Q: What does ωB97X-D3(BJ) give for gaseous TMCTS⁺ (doublet, cation of: 2,4,6,8-tetramethylcyclotetrasiloxane)?
A: The least positive Hirshfeld (stockholder) charge carried by any one CH$_{3}$ group is -0.01 e, the max. signed Hirshfeld charge on one CH$_{3}$ group is 0.32 e, the least positive Hirshfeld (stockholder) charge carried by any one SiH group is 0.44 e, the max. signed Hirshfeld charge on one SiH group is 0.64 e, the lowest O Hirshfeld atomic charge is -0.34 e and the most positive Hirshfeld charge on a single O atom is -0.31 e.

Q: What does ωB97X-D3(BJ) give for gaseous tBuOH (name: tert-butanol)?
A: The least positive Hirshfeld (stockholder) charge carried by any one CH$_{3}$ group is 0.01 e, the max. signed Hirshfeld charge on one CH$_{3}$ group is 0.02 e, the stockholder (Hirshfeld) charge on the C atom that carries no H is 0.05 e and the Hirshfeld group charge of OH is -0.08 e.

Task: estimate the ωB97X-D3(BJ) result for gaseous Hguan (name: N,N'-diisopropyl-N'',N''-dimethylguanidine).
Answer: least positive Hirshfeld (stockholder) charge carried by any one CH$_{3}$ group 0.00 e, max. signed Hirshfeld charge on one CH$_{3}$ group 0.08 e, least positive Hirshfeld (stockholder) charge carried by any one CH group 0.03 e, max. signed Hirshfeld charge on one CH group 0.06 e, min. Hirshfeld charge, single N atom (no N–H bond) -0.24 e and highest Hirshfeld charge among N atoms not bonded to H -0.12 e

Q: What does ωB97X-D3(BJ) give for gaseous NEtMe (name: ethylmethylaminyl radical)?
A: The least positive Hirshfeld (stockholder) charge carried by any one CH$_{3}$ group is 0.01 e, the max. signed Hirshfeld charge on one CH$_{3}$ group is 0.08 e, the Hirshfeld group charge of CH$_{2}$ is 0.06 e, the Hirshfeld charge on N is -0.15 e, the lowest CH$_{3}$ group spin population (Hirshfeld) is 0.01 and the maximum Hirshfeld spin on an individual CH$_{3}$ fragment is 0.12.

Task: estimate the ωB97X-D3(BJ) result for gaseous (SiMe2O)3⁺ (doublet, cation of: hexamethylcyclotrisiloxane).
Answer: least positive Hirshfeld (stockholder) charge carried by any one CH$_{3}$ group -0.02 e, max. signed Hirshfeld charge on one CH$_{3}$ group 0.30 e, lowest Si Hirshfeld atomic charge 0.53 e, most positive Hirshfeld charge on a single Si atom 0.60 e, lowest O Hirshfeld atomic charge -0.35 e and most positive Hirshfeld charge on a single O atom -0.32 e